Simulation summary

Formula  Space group  Case  Theory  Remark  Highest phonon wavenumber at q = 0 (without LO–TO splitting) [cm^-1]
KRbTl2O2  Cm, monoclinic  biaxially strained by -2.4% in the (010) plane, cell otherwise fixed  DFT (r2SCAN)  without LO-TO splitting  382
Sr3ZnGa3Si2  P-62m, hexagonal  -  DFT-PBEsol  without LO-TO splitting  249
Pb4SeS2Te  Pmmm  -  optB88-vdW  without LO-TO splitting  187
Ti4RhCu3  P4mm, tetragonal  -  DFT (r2SCAN)  without LO-TO splitting  302
MgRh2In  P4/mmm, tetragonal  -  PET-OMat-S (machine-learned potential)  without LO-TO splitting  277
SnSe2O6  P2_1/c, monoclinic  under biaxial strain of +2.4% in the (100) plane  SevenNet-l3i5 (machine-learned potential)  without LO-TO splitting  831
ScNiAs  F-43m, cubic  under biaxial strain of -1% in the (001) plane  DFT (r2SCAN)  without LO-TO splitting  277
CaAgSb  P6_3mc, hexagonal  -  DFT (r2SCAN)  without LO-TO splitting  218
Mg5ZnTe6  P-31m, trigonal  uniaxially strained by +2% along [0001]  PET-MAD-S 1.6 (machine-learned potential)  without LO-TO splitting  278
BaCu2Al  R-3m, rhombohedral  uniaxially strained by +2.25% along [0001]  DFT-PBEsol  without LO-TO splitting  325
Ba2Sr2Cd4Si3Ge  I4mm, tetragonal  -  PET-OMAD-S (machine-learned potential)  without LO-TO splitting  233
WPdNi4  F-43m  -  SevenNet-0 (machine-learned potential)  without LO-TO splitting  409
Pb5SSe3Te  I4mm, tetragonal  uniaxially strained by -1.5% along [001]  DFT (r2SCAN)  without LO-TO splitting  198
SnGe6Si  I-4, tetragonal  under biaxial strain of +3% in the (001) plane  DFT-PBEsol  without LO-TO splitting  342
NbAg2Cu  P4/mmm, tetragonal  -  hybrid DFT (HSE06)  without LO-TO splitting  188
Mn5SbTe2  I4/mmm  -  r2SCAN+rVV10  doubtful: it relaxed to a cell whose proportions differ from the given one's by over 8%; without LO-TO splitting  223